Calculated properties

* Ti3ZrBi2P2 (#164), P3m1 order with 4% unlike pairs: r²SCAN+SOC (remark: doubtful: it includes the strain energy of another functional's geometry) energy relative to the P3m1 order with 27% unlike pairs 2.409 meV/atom